Computed values

At the r²SCAN+rVV10 level, a loss peak (mostly the O-H stretch of hydrogen-bonded OH bonded to Si) in the infrared difference spectrum (after less before, reacting groups only, field normal to the surface, 20 cm-1 line width) of the step O-H* + SiMe3(NMe2) → O-SiMe3* + HNMe2 on 4H-SiC(0001) slab with one OH adsorbed on every first-layer Si atom (simulation cell of 1.0 nm²) (remark: an idealized termination; the product may have lower forms) shows a harmonic wavenumber of 3647 cm^-1.
According to HSE06 at r²SCAN's lattice, substitutional C adjacent to an interstitial H atom in diamond cubic silicon (Fd-3m) (charge 0, C3v symmetry, local vibrational mode: the highest of 4, mainly a stretch of C-H) has a harmonic vibrational frequency (64-site supercell, single k-point) of 2673 cm^-1.
At the HSE06 at r²SCAN's lattice level, Mg substituting for Hf adjacent to N substituting for O in monoclinic hafnium oxide (P21/c) (charge 0, at a 3-fold site of O, C1 symmetry, local vibrational mode: the only one, mainly a stretch of O-N) (remark: its lab check passed, but had no case like this) shows a harmonic wavenumber of 1118 cm^-1.
At the PBEsol level, the band of the bend of OH bonded to Si (the higher in wavenumber of 2 such; one mode per cell) at the reacting site after the step O-H* + SiH3(NiPr2) → O-SiH3* + HNiPr2 on α-cristobalite SiO2(101) with 4.9 single silanols per nm² (1.6 nm² cell) (remark: such values missed their lab check in r2SCAN+rVV10; the product may have lower forms; less sure, as it couples to atoms that were held) shows a harmonic wavenumber of 895 cm^-1.
According to PBEsol at r²SCAN's lattice, C substituting for Al adjacent to C substituting for O in α-alumina (R-3c) (charge -1, C1 symmetry, local vibrational mode: the 2nd highest of 3) (remark: its lab check passed, but had no case like this) has a harmonic wavenumber of 945 cm^-1.
At the r²SCAN+rVV10 level, the band of the antisymmetric Ge-H stretch of GeH3 bonded to Ge (2 modes per cell) at the reacting site before the step GeH3* → GeH* + H2(g) (at two bonded surface atoms (Ge-GeH3 and Ge-H)) on otherwise H-covered Ge(110) (1.4 nm² cell) shows a harmonic freq. (intensity-weighted avg.) of 2148 cm^-1, a Morse-estimated fundamental ν01 of 2070 cm^-1 and a harmonic frequency with H replaced by D of 1531 cm^-1.
At the PBEsol level, the band of the antisymmetric N-H stretch of weakly hydrogen-bonded NH2 bonded to Si (4 modes per cell) at the reacting site before the step N-H* + SiMe3(NMe2) → N-SiMe2(NMe2)* + CH4 on β-Si3N4(0001) covered with NH2 (6.0 nm⁻²) and NH (6.0 nm⁻²) (simulation cell of 1.5 nm²) (remark: such values missed their lab check in r2SCAN+rVV10) shows a harmonic freq. (intensity-weighted avg.) of 3509 cm^-1.
According to PBEsol at r²SCAN's lattice, a vacancy on the Si sublattice adjacent to an interstitial H atom in zinc-blende SiGe (an ordered alloy, charge 0, Cs symmetry, local vibrational mode: the 3rd highest of 3, a bend or wag of H across its bond to Ge) has a harmonic vibrational frequency (64-site supercell, single k-point) of 425 cm^-1.